Computed values

* Cu2HgSnTe3S (Cm, monoclinic): r²SCAN r2SCAN ω_min over optical modes at Γ and cell-doubling modes 26 1/cm